DFT results

Task: estimate the PBE0+SOC result for PdRb2S2 (No. 71) (uniaxially strained by +0.5% along [100]).
Answer: calculated smallest direct gap 3.537 eV

Q: What does MN15-L give for 3R-WSe2 (R3m)?
A: The calculated smallest direct gap is 1.667 eV.
Experiment gives WSe2 (2H, P63/mmc) a smallest direct gap of 1.73 eV.